Ru2MgB2 (space group P4/mbm) was studied in r2SCAN (remark: metallic, and in good metals electrons carry most of the heat), where its K/μ equals 2.14, its longitudinal speed of sound equals 6.97 km/s, its vt equals 3.74 km/s, its average speed of sound equals 4.18 km/s, its characteristic Debye temperature Θ equals 566 K and its minimum lattice contribution to the thermal conductivity equals 1.7 W m⁻¹ K⁻¹.
Within r2SCAN+U+rVV10 shifted to the HSE06 gap, TiPb2CsCl8 (space group P-1) is found to have a refractive index n (λ → ∞) of 1.91, an optical permittivity ε_opt of 3.66, a refractive index at 589 nm of 1.96, a long-wavelength birefringence of 0.060, a refractive-index anisotropy at 589 nm of 0.067 and a lowest photon energy with direct absorption coefficient α_dir ≥ 1 μm⁻¹ of 4.09 eV.
Within r2SCAN, SnPt2Pd4 (space group C2/m) is found to have an ε2^inter(3 eV) of 11 and an ε2^inter(5 eV) of 5.7.
Within r2SCAN, BaPd2Si2 (space group C2/m) is found to have a density of states at the Fermi level of 0.31 per eV per atom.
Na3NbSe4 (space group P-43m) was studied in r2SCAN+rVV10, where its electric field gradient Vzz at Na equals -0.97 ×10²¹ V/m², its EFG asymmetry (Na) equals 0.00, its magnitude of e²qQ/h at the Na site equals 2.45 MHz, its highest Na NQR frequency equals 1.22 MHz, its electric field gradient Vzz at Nb equals 0.00 ×10²¹ V/m² and its electric field gradient Vzz at Se equals 0.90 ×10²¹ V/m².
YSc2Mg3 (space group P4/mmm) was studied in r2SCAN, where its 4d-projected electron count per Y site in the occupied bands equals 2.5, its occupied Y 4d band centre relative to EF equals -1.10 eV, its 3d-projected electron count per Sc site in the occupied bands equals 2.0 and its occupied Sc 3d band centre relative to EF equals -0.88 eV.
Cd2AgTlCl8 (space group P2/m) was studied in r2SCAN+rVV10, where its effective mass of holes in the [10−1] direction equals 0.64 m₀ and its hole effective mass along the b axis equals 5.5 m₀.
Cs3Cu2MnBr9 (space group P-3m1) was studied in HSE06, where its calculated band-gap energy equals 0.00 eV.
Within r2SCAN, Zn3V2O18P4 (space group Fmm2) is found to have a V/N of 12.9 Å^3/atom.
C19H12BrN (space group P-1) was studied in r2SCAN+rVV10, where its electron effective mass at 8° from the a axis equals 2.1 m₀, its electron effective mass at 9° from the b axis equals 9.9 m₀ and its me* at 5° from the ab-plane normal equals 20 m₀.
Bi2BaF8 (space group C2/m) was studied in r2SCAN, where its V/N equals 15.2 Å^3/atom.
HfGaKCl6 (space group P-31c) was studied in r2SCAN+rVV10, where its electron effective mass in the ab plane equals 1.7 m₀ and its conduction-band effective mass along c equals 1.2 m₀.
NbHTeS (space group R3m) was studied in r2SCAN+rVV10, where its electron band mass equals 0.60 m₀.
Within r2SCAN+rVV10, La6P2OSe3 (space group C2/m) is found to have a formation enthalpy of -2.24 eV per atom.
RbCs2AsCl6 (space group Fm-3m) was studied in r2SCAN+rVV10, where its distance between the nearest arsenic and chlorine atoms equals 2.48 Å, its distance between the nearest rubidium and chlorine atoms equals 3.03 Å and its distance between the nearest cesium and chlorine atoms equals 3.91 Å.
Within r2SCAN, RhNi3Y4 (space group Pmm2) is found to have a hyperbolic bandwidth of 0.00 eV and an average imaginary part of the interband relative permittivity (800–2500 nm) of 28.
Within r2SCAN, Ir4V5Nb3B8 (space group Pm) is found to have an average atomic basin volume of niobium from Bader analysis of 11.7 Å3, an average atomic basin volume of vanadium from Bader analysis of 8.8 Å3, an average atomic basin volume of iridium from Bader analysis of 17.6 Å3 and an average atomic basin volume of boron from Bader analysis of 8.4 Å3.
PtNiFe (space group Cc) was studied in r2SCAN, where its unscreened plasma frequency equals 4.84 eV, its r.m.s. Fermi speed equals 4.23 ×10⁵ m/s, its ρ0 × λ equals 11.9 ×10⁻¹⁶ Ω m², its minimum plasma frequency equals 4.48 eV, its maximum plasma frequency equals 5.26 eV and its ρλ along the most favorable axis equals 9.41 ×10⁻¹⁶ Ω m².
Within r2SCAN+U, Cr2Ti2O7 (space group C2/m) is found to have a single-crystal elastic constant C11 of 323 GPa, a single-crystal elastic constant C12 of 112 GPa, a single-crystal elastic constant C13 of 113 GPa, a single-crystal elastic constant C22 of 206 GPa, a single-crystal elastic constant C23 of 120 GPa and a single-crystal elastic constant C33 of 237 GPa.
Within r2SCAN, Sn4AgIr3La2 (space group P-4m2) is found to have a formation enthalpy of -0.61 eV per atom.
AgGaSe2O6 (space group Pnma) was studied in r2SCAN, where its me* along b equals 0.47 m₀, its conduction-band effective mass along c equals 0.97 m₀ and its electron effective mass along the a axis equals 1.2 m₀.
UY2O6 (space group Immm) was studied in r2SCAN shifted to the HSE06 gap, where its refractive index n (λ → ∞) equals 2.26, its optical permittivity ε_opt equals 5.11, its refractive index at 589 nm equals 2.35, its long-wavelength birefringence equals 0.053, its refractive-index anisotropy at 589 nm equals 0.057 and its Abbe number Vd equals 17.
Within r2SCAN+rVV10, Bi2In2Pd3 (space group R-3m) is found to have a bulk modulus of 62 GPa.
Within r2SCAN, IrY (space group Pnma) is found to have an ε2^inter(0.5 eV) of 49, an ε2^inter(0.75 eV) of 50, an ε2^inter(1 eV) of 40, an ε2^inter(1.25 eV) of 36, an ε2^inter(1.5 eV) of 30 and an ε2^inter(2 eV) of 27.
Within r2SCAN, Ga2Ca3O6 (space group I4/mmm) is found to have a r²SCAN energy gap without spin-orbit interaction of 2.24 eV.
Within r2SCAN, Mg2GaAl (space group C2/m) is found to have a single-crystal elastic constant C44 of 32.1 GPa, a single-crystal elastic constant C55 of 28.9 GPa, a single-crystal elastic constant C66 of 33.2 GPa, a single-crystal elastic constant C15 of 6.4 GPa, a single-crystal elastic constant C25 of 3.3 GPa and a single-crystal elastic constant C35 of 1.9 GPa.
Within r2SCAN, the 121Sb nuclear gamma resonance (NGR) spectrum of TaTiGe2Sb2 (space group P4mm) is found to have an average Mössbauer isomer shift (IS) referenced to InSb of 0.46 mm/s.
Within r2SCAN, half-Heusler LiInGe (space group F-43m) is found to have a bulk modulus of 50 GPa.
PdTi2Sb (space group P4/mmm) was studied in r2SCAN, where its 5p-projected electron count per Sb site in the occupied bands equals 3.7 and its occupied Sb 5p band centre relative to EF equals -4.38 eV.
Cs2SbF5 (space group Cmcm) was studied in r2SCAN, where its electric field gradient Vzz at Sb equals -30.1 ×10²¹ V/m², its EFG asymmetry (Sb) equals 0.08, its magnitude of e²qQ/h at the Sb site equals 395 MHz and its highest Sb NQR frequency equals 118 MHz.
Within r2SCAN+U, TiMn2F8 (space group C2/m) is found to have a splitting between the top valence band and the next same-spin band of 0.22 eV.
Mo2CaGe2C (space group P4/mmm) was studied in r2SCAN, where its bare intraband plasma frequency ħω_p equals 3.61 eV, its unscreened plasma energy (minimum over polarisation directions) equals 2.31 eV, its lowest bulk plasmon energy equals 18.63 eV, its solar absorptivity of the opaque material equals 47 %, its visible light transmittance of a 10 nm film equals 23 % and its hyperbolic bandwidth equals 0.00 eV.